First-principles data

HfZr3S8, nanosheet by HSE06 -> conduction band minimum below the vacuum level 5.07 eV